[HSE06] S3SeSnSr2 [Ama2, orthorhombic]: a-axis length = 10.05 Å, lattice constant b = 10.64 Å, c = 7.462 Å
[rVV10] Bi2I2STe [Pm, monoclinic], nanosheet, number of layers: 3 (remark: doubtful): E_vac − E_VBM = 6.28 eV
[PBEsol] BaSrS2O8 [P-3m1], Cl substituting for O (1-fold site), 1 in 24: calculated width of the largest electronic gap close to E_F = 2.666 eV, calculated gap between the highest occupied and lowest unoccupied levels = 0.780 eV
[PBEsol] Zn3Hg2Se2Te3 [Imm2]: atomic volume = 27.9 Å³/atom
[r²SCAN] (010)-oriented ordered Mg0.5Cd0.5S0.75Se0.25 surface [Cm, monoclinic], film thickness 4.1 Å: surface energy γ = 0.44 J m⁻²
[r²SCAN] MgNiSc [Cmcm, orthorhombic]: E_f = -0.32 eV/atom
[PBEsol] Ba8CuGa2 [C2/m], (001) surface, 15.0 Å film: work function = 2.25 eV
[r²SCAN] Au2BaCaMg [I-4m2, tetragonal]: average DOS within approximately ±0.4 eV of the Fermi level = 0.598 states/eV per atom
[PBEsol] Mg13Ag2 [P-1]: average DOS within approximately ±0.4 eV of the Fermi level = 0.351 states/eV per atom
[r²SCAN+SOC] La2Pd6Zn [P-3m1, trigonal], v_La^{0} defect, 27-atom cell, chemical potentials of the pure elements (remark: doubtful: it includes the strain energy of another functional's geometry): energy of formation = 5.15 eV
[r²SCAN] (11-20)-oriented Al2Cu2Pt surface [P3m1, trigonal], film thickness 4.1 Å (remark: doubtful): average DOS within approximately ±0.2 eV of the Fermi level = 0.556 states/eV per atom
[r²SCAN] Cu4InSb [F-43m, cubic]: a-axis length = 7.171 Å, density ρ = 8.840 g cm⁻³, average distance from each atom to its closest neighbor = 2.678 Å, mean bond length at the Cu site for 6-fold coordination = 2.535 Å
[r²SCAN] AlCaCu2, thin (11-20)-oriented layer, ≈10-Å-thick layer: average DOS within approximately ±0.2 eV of the Fermi level = 0.510 states/eV per atom
[PBEsol] Ir2Rh [P4/mmm], neutral Ir vacancy (next to 12 Ir), 54-atom cell: average DOS within approximately ±0.4 eV of the Fermi level = 1.075 states/eV per atom
[vdW-DF-C09] (110)-oriented NPtV3 surface [C2/m, monoclinic], film thickness 10.6 Å (remark: doubtful: it includes the strain energy of another functional's geometry): surface energy γ = 3.31 J m⁻²
[r²SCAN] wurtzite GaAs, Br substituting for As, 1 in 24: a-axis length = 4.023 Å, c = 6.613 Å, average bond length at the dopant site (4 nearest neighbors) = 2.786 Å, relative variation of the volume per atom = 1.968 %